compound; case; theory; remark; desorption energy of the gaseous product [eV]
hydroxylated α-cristobalite SiO2(101) with 4.9 single silanols per nm²; "reaction O-Co(C5H5)* + H2S → O-Co(SH)* + CpH (co-reactant's ligand exchange; following O-H* + CoCp2 → O-Co(C5H5)* + CpH; the grafted Co is bonded to one O and one OH of the surface), surface cell area 1.63 nm²"; ωB97M-V//r²SCAN+rVV10; "not checked against measurements; the reference surface isn't in its lowest form"; 0.30